DFT results

With r²SCAN, we obtain for Au2Zr3LiN (Fd-3m) a net spin moment of 0.00 μB/atom.
With PBEsol, we obtain for Hf (I-43d) a net spin moment of 0.00 μB/atom.
Calculations on Rh2VMg (Fm-3m) with r²SCAN yield a net spin moment of 0.00 μB/atom.
With r²SCAN, we obtain for Al6MoTi (Cmmm) a net spin moment of 0.00 μB/atom.
Calculations on Heusler LiNi2Ge (Fm-3m) with r²SCAN yield a net spin moment of 0.00 μB/atom.
Calculations on Pd2SrGe2 (I4/mmm) with r²SCAN yield a net spin moment of 0.00 μB/atom.
With r²SCAN, we obtain for HfTiO4 (Pca21) a net spin moment of 0.00 μB/atom.
With HSE06+D3, we obtain for chalcopyrite lithium selenoindate a net spin moment of 0.00 μB/atom.